LaYS3 (space group P3m1) by GGA-PBEsol -> lattice constant a 4.490 Å, lattice constant c 6.871 Å, density 4.485 g/cm³, mean distance to the nearest neighbour 2.760 Å, shortest distance between two atoms 2.663 Å
tetragonal BiSi2NbO8 (space group I-4m2, #119) by GGA-PBE -> lattice constant a 6.882 Å, lattice constant c 6.013 Å, density 5.668 g/cm³, mean distance to the nearest neighbour 1.749 Å, shortest distance between two atoms 1.640 Å
trigonal HfSSe (space group P-3m1, #164), Zr atom occupying a Hf lattice site (next to 6 Se), site fraction 1/8 by PBE+D3(BJ) -> lattice constant a 3.660 Å, lattice constant c 11.84 Å, mean distance from the doped site to its 6 nearest neighbours 2.671 Å, change in volume per atom 0.110 %
antifluorite Na2S (space group Fm-3m, #225) by GGA-PBE -> lattice constant a 6.559 Å, density 1.837 g/cm³, mean distance to the nearest neighbour 2.840 Å, shortest distance between two atoms 2.840 Å [experiment: a = 6.53 Å (fluorite, X-ray diffraction), density 1.856 g/cm³ (293 K)]